Simulation summary

Within optB88-vdW on rev-vdW-DF2 geometries, an ordered monolayer of the carboxylic acid C3H6O2 (R-COOH → RCOO* + H*, R = ethyl, H* on a surface anion) on bare rutile TiO2(110) (remark: this kind of calculation missed its lab check; sensitive to the slab's thickness; at one density or more, not every molecule is bonded to the surface; at one density or more, protons moved, so the layer isn't quite the equation's product) is found to have a coverage Γ of lowest E per molecule (tested at 2.61, 3.49 and 5.23) of 2.61 molecules/nm².